Calculated properties

Boltzmann equation in r2SCAN gives zinc fluorogermanate (R-3) an off-diagonal share of the lattice thermal conductivity at 300 K from r2SCAN Boltzmann transport of 5.56 %, a κL,max/κL,min at 300 K (r2SCAN, BTE) of 1.37, a κ_lat along the lowest-conductivity axis (T = 300 K, BTE, r²SCAN) of 5.15 W/m-K, an average phonon linewidth-to-frequency ratio at 300 K from the Boltzmann transport equation with r2SCAN of 2.79 % and a r²SCAN-calculated mean κph at 300 K of 5.78 W/m-K. Boltzmann equation in r2SCAN+D4 gives SiTeSe (P21/c) an off-diagonal share of the lattice thermal conductivity at 300 K from r2SCAN Boltzmann transport of 4.93 %, a Tr(κL)/3 at 300 K from DFT (r2SCAN) and the Boltzmann transport equation of 1.37 W/m-K, a mean phonon Γ/ω (r2SCAN+vdW, 300 K) of 1.4 %, a κ_lat along the lowest-conductivity axis (T = 300 K, BTE, r²SCAN) of 0.54 W/m-K and a r2SCAN+rVV10 anisotropy ratio (max/min) of the lattice thermal conductivity at 300 K of 4.13. Boltzmann equation in r2SCAN+rVV10 gives CsLaZnTe3 (Cmcm) an off-diagonal share of the lattice thermal conductivity at 300 K from r2SCAN Boltzmann transport of 10.75 %, a κL,max/κL,min at 300 K (r2SCAN, BTE) of 3.61, a κ_lat along the lowest-conductivity axis (T = 300 K, BTE, r²SCAN) of 0.39 W/m-K, an average phonon linewidth-to-frequency ratio at 300 K from the Boltzmann transport equation with r2SCAN of 3.08 % and a Tr(κL)/3 at 300 K from DFT (r2SCAN) and the Boltzmann transport equation of 0.86 W/m-K. Boltzmann equation in r2SCAN gives copper magnesium tin sulfide (P-42m) an off-diagonal share of the lattice thermal conductivity at 300 K from r2SCAN Boltzmann transport of 2.45 %, a κL,max/κL,min at 300 K (r2SCAN, BTE) of 1.09, a κ_lat along the lowest-conductivity axis (T = 300 K, BTE, r²SCAN) of 5.71 W/m-K, an average phonon linewidth-to-frequency ratio at 300 K from the Boltzmann transport equation with r2SCAN of 3.12 % and a Tr(κL)/3 at 300 K from DFT (r2SCAN) and the Boltzmann transport equation of 6.04 W/m-K. Boltzmann equation in r2SCAN gives Li2SiS3 (Cmc21) an off-diagonal share of the lattice thermal conductivity at 300 K from r2SCAN Boltzmann transport of 3.01 %, a κL,max/κL,min at 300 K (r2SCAN, BTE) of 1.50, a κ_lat along the lowest-conductivity axis (T = 300 K, BTE, r²SCAN) of 4.94 W/m-K, an average phonon linewidth-to-frequency ratio at 300 K from the Boltzmann transport equation with r2SCAN of 1.68 % and a Tr(κL)/3 at 300 K from DFT (r2SCAN) and the Boltzmann transport equation of 6.19 W/m-K. Boltzmann equation in r2SCAN gives ZrGe2O6 (P-31m) an off-diagonal share of the lattice thermal conductivity at 300 K from r2SCAN Boltzmann transport of 2.55 %, a κL,max/κL,min at 300 K (r2SCAN, BTE) of 1.11, a lattice thermal conductivity along the least conductive direction at 300 K (r2SCAN) of 15.95 W/m-K, an average phonon linewidth-to-frequency ratio at 300 K from the Boltzmann transport equation with r2SCAN of 1.20 % and a Tr(κL)/3 at 300 K from DFT (r2SCAN) and the Boltzmann transport equation of 17.16 W/m-K. Boltzmann equation in r2SCAN predicts that ilmenite-type sodium metaniobate (R-3) has an off-diagonal share of the lattice thermal conductivity at 300 K from r2SCAN Boltzmann transport of 7.47 %, a r2SCAN+rVV10 anisotropy ratio (max/min) of the lattice thermal conductivity at 300 K of 2.11, a lowest directional κL at 300 K (r2SCAN+vdW) of 2.89 W/m-K, a mean phonon Γ/ω (r2SCAN+vdW, 300 K) of 2.62 % and a directionally averaged κL at 300 K (r2SCAN, with vdW corrections for layers and chains) of 5.02 W/m-K. Boltzmann equation in r2SCAN gives Rb2Zn5As4 (Cmcm) an off-diagonal share of the lattice thermal conductivity at 300 K from r2SCAN Boltzmann transport of 18.98 %, a κL,max/κL,min at 300 K (r2SCAN, BTE) of 1.50, a κ_lat along the lowest-conductivity axis (T = 300 K, BTE, r²SCAN) of 1.10 W/m-K, an average phonon linewidth-to-frequency ratio at 300 K from the Boltzmann transport equation with r2SCAN of 4.83 % and a r²SCAN-calculated mean κph at 300 K of 1.4 W/m-K.